DFT results

| Crystal | Space group | Functional | Result |
|---|---|---|---|
| Mg14TiVO16 | Pmmm | r2SCAN+U | b-axis electron effective mass 0.36 m_e; effective electron mass in the c direction 0.38 m_e; electron m* (∥ a) 0.38 m_e |
| CsMn(CN)3 | Fm-3m | r²SCAN | μ0M 0.092 T; DOS spin polarization at EF -100 % |